compound	case	functional	remark	energy of the transition state relative to the neutral site alone and NH3 in the gas [eV]
near-interface O vacancy in the nitrided SiO₂/4H-SiC system on the polar (0001) and (000-1) faces	0.4 Å into the amorphous SiO2 from interface 1, the Si face, (0001), of 4H-SiC against nitrided SiO2, total charge 0, reaction: Si-Si + NH3 → Si-NH2 + H-Si	HSE06	one path at one site in one model; an end point may not be fully relaxed; may include a change elsewhere in the stack; more than one step, with one saddle converged; not checked against measurements	0.89
O vacancy in the interface region of SiO₂ on Si(001), model 3	0.9 Å into the Si from interface 1, total charge 0, reaction: among the atoms of Si-Si + NH3, a step that breaks N-H and forms Si-H	r2SCAN+rVV10	one path at one site in one model; a more direct path may be much lower; not checked against measurements	-0.11